Benchmark for Mo2SBr2 (Cmcm)

Band gap. Calculations give 1.77 eV with G0W0 with spin-orbit coupling, 1.20 eV with r2SCAN+rVV10 and 1.79 eV with HSE06. Experiment gives 1.64 eV (single crystal, 298 K, cleaved surface, p-type, scanning tunneling spectroscopy).

Density. Calculations give 5.54 g/cm³ with r2SCAN+rVV10. In the lab it is 5.656 g/cm³ (single crystal, 297 K, X-ray density, single-crystal XRD) and 5.7 g/cm³ (single crystal, 100 K, X-ray density, single-crystal XRD).